SrCa₇Ni₄ (P1, #1), +3% equibiaxial strain in (100) by DFT-HSE06 → volume per atom 31 A^3/atom
TiCo₇ (P6̄m2, #187), -1.5% equibiaxial strain in (0001) by MEAM (force field) → volume per atom 11 A^3/atom